First-principles data

At the r2SCAN level, the (012) surface of BaAg2In2 (Pnma) shows a WF of 3.11 eV.
At the r2SCAN level, the (011̄4) facet of copper hafnium nitride (CuHf₆N₄) (P3̄m1) shows a WF of 3.19 eV.
At the r2SCAN+rVV10 level, the (010) facet of cesium phosphide (Cs₃P₂) (C2/c) shows a WF of 0.95 eV.
According to r2SCAN, h-ZrRuAs (101̄1) has a WF of 3.89 eV.
At the r2SCAN level, ordered Hf₀.₅Zr₂.₅Si₂ (211) (P4/m) shows a WF of 3.73 eV.
According to r2SCAN, intermetallic YIrAl (101) (Pnma) has a WF of 3.21 eV.
At the r2SCAN+rVV10 level, the (100) facet of palladium selenide (Pd₅Se₈) (F4̄3m) shows a WF of 5.34 eV.
At the r2SCAN level, the (011̄5) facet of iron cobalt gallium silicide (Fe₂Co₄GaSi) (R3̄m) shows a WF of 4.57 eV.
At the r2SCAN+rVV10 level, the (101̄1) facet of scandium tantalum nitride (ScTaN₂) (P6₃/mmc) shows a WF of 3.54 eV.
At the r2SCAN level, the (110) facet of gadolinium aluminum oxide (Gd₃AlO) (Pm3̄m) shows a WF of 2.73 eV.
At the r2SCAN level, the (110) facet of iridium zinc silicide (Ir₂ZnSi) (Fm3̄m) shows a WF of 5.08 eV.
At the r2SCAN level, NbMoBC (111) (Cmcm) shows a WF of 4.16 eV.
According to r2SCAN, L21 Au₂ZrIn (110) has a WF of 4.56 eV.
According to r2SCAN, the (100) surface of Ta4CN (C2/m) has a WF of 4.94 eV.
According to r2SCAN, the (013) facet of lanthanum nickel phosphide (La₃Ni₄P₄) (Immm) (no spin) has a WF of 2.69 eV.
According to r2SCAN, the (021) surface of GdCo2Ni2B (Cmmm) has a WF of 3.65 eV.
According to r2SCAN, the (111) surface of Zr2Zn2In (Cmmm) has a WF of 4.10 eV.
According to r2SCAN, the (101) facet of yttrium bismuth oxide (Y₂BiO₂) (I4/mmm) has a WF of 3.94 eV.
At the LDA level, the (001) facet of strontium iridium germanide (SrIr₂Ge₂) (I4/mmm) shows a WF of 2.06 eV.
At the r2SCAN+rVV10 level, LiGe₃Te₄ (201) (Cmmm) shows a WF of 4.96 eV.
According to r2SCAN, the (130) surface of Nb3GaSi (Cmmm) has a WF of 4.37 eV.
According to r2SCAN, intermetallic Rh₂HfAl (112) (I4/mmm) has a WF of 4.36 eV.
At the r2SCAN level, intermetallic Li₄Pd₃Ga (001) (Immm) shows a WF of 2.54 eV.
At the r2SCAN level, intermetallic TaRu₂ (111) (Pnma) shows a WF of 3.98 eV.
According to PBEsol, the (201) facet of titanium silicide (Ti₅Si₄) (P4₁2₁2) has a WF of 4.22 eV.
At the r2SCAN level, intermetallic MoZn₅ (130) (Cmmm) shows a WF of 4.34 eV.
At the PBEsol level, A15 trimolybdenum silicide (210) shows a WF of 4.50 eV.
At the PBEsol level, molybdenum triboride (011̄2) (R3̄m) shows a WF of 5.40 eV.
At the r2SCAN+rVV10 level, the (011̄2) facet of yttrium scandium oxide (YScO₂) (R3̄m) shows a WF of 2.42 eV.
At the r2SCAN+D4 level, the (001) facet of platinum bismuth telluride (Pt₃Bi₄Te₂) (C2/m) shows a WF of 4.15 eV.
At the r2SCAN level, the (001) surface of FeGaAl (Pmmm) shows a WF of 4.53 eV.
At the r2SCAN+D4 level, Nd₄C₂O (0001) (R3̄m) shows a WF of 3.65 eV.